Within DFT (r2SCAN), scheelite-type CaMoO4 (I41/a) (on the r2SCAN+D4 structure) is found to have a high-frequency dielectric constant of 3.78.